Calculated properties

## La replacing Al at the 180° (10-10) DW in wurtzite-phase AlN, IDB*-type inversion domain wall (zigzag), defect in the 0 charge state, areal defect density 1/93 Å⁻², flat-wall migration
PBEsol on r²SCAN+rVV10 geometries results
remark: not checked against measurements
ΔE‡ of the domain-wall step through the defect, easier direction: 3.160 eV
migration barrier for the domain-wall step through the defect, harder direction: 3.224 eV
highest overall energy barrier for domain-wall motion past the defect in the easier direction: 3.269 eV
overall energy barrier for the domain wall to pass the defect, harder direction: 3.309 eV
barrier to domain-wall motion in the defect-free reference, same wall area: 2.868 eV

## gaseous IrF3(OH), name: trifluoro(hydroxo)iridium
CCSD(T)//ωB97X-D3(BJ) results
remark: not checked against measurements
EA_v: 3.58 eV
adiabatic electron affinity E_ea: 3.90 eV
vertical photodetachment energy of the anion: 4.22 eV